{"formula": "cubic Y2O3", "sg": "Ia-3", "case": "Si on Y's site next to a vacancy of O, charge -3, C1 symmetry, local vibrational mode: the only one, mainly a stretch of O-Si", "xc": "HSE06 at r2SCAN's lattice", "remark": "its lab check passed, but had no case like this", "harmonic wavenumber [cm-1]": 721}
{"formula": "Cu at the coincidence interface of Rh(111) with Ti(0001)", "case": "one solute atom per 1.00 nm², matched at 16:13 surface cells, rotated by 13.9°, Ti strained by 1.6% and 1.6%", "xc": "RPBE", "remark": "the same calculation in r2SCAN missed its lab check; an idealized interface, with no sites tried inside the Ti; a lower structure may exist; the conductor would break within itself first", "Rice-Wang change in the work of separation per solute atom (negative if embrittling) (solute on the Rh fracture surface) [eV]": -0.20}